Computed values

alpha-tin monoxide | PBE+D3 | lowest ω_opt(Γ) (< 0 if imaginary) 106.6 cm⁻¹
Ga₄AsSb₃ (Amm2) | SevenNet-l3i5 (machine-learned potential) | lowest ω_opt(Γ) (< 0 if imaginary) 43.81 cm⁻¹
CdAg₂Au (Fm-3m) | r2SCAN | lowest ω_opt(Γ) (< 0 if imaginary) 93.54 cm⁻¹
purple plague (AuAl₂) (Fm-3m) | PBE | lowest ω_opt(Γ) (< 0 if imaginary) 220.0 cm⁻¹